Calculations on the etch step (*GeH)(*Si)2SiH + Cl2(g) → (*GeH)(*Si)SiHCl + *SiCl (Cl2 breaking the Si-Si back bond) on Si0.5Ge0.5(100)-(2×1), with one H on each dimer atom (at the Si that starts bonded to H at 1.49, Si at 2.35, Si at 2.36 and Ge at 2.46 Å, whose 2.36 Å bond breaks, 1.22 nm² cell) with r²SCAN+rVV10 (remark: one random arrangement of the alloy) yield a length of the new Si-Cl bond in the product (shorter of two) of 2.07 Å and a length of the new Si-Cl bond in the product (longer of two) of 2.11 Å.
With r²SCAN+rVV10, we obtain for the etch step Cl(g) → Cl (on its neighbour Si), with the surface's Si-Si parted (the first reaction of Cl• near the C-Si back bond of (*Si)2CCl2; once the site has reacted with 1 Cl2; C in place of the reacting Si atom) on (2×1)-reconstructed Si(100) carrying one Cl on every dimer atom (cell area 1.18 nm²) (remark: includes the strain of a crowded layer; the path was followed in a higher electronic state) a length of the new Si-Cl bond in the product of 2.11 Å.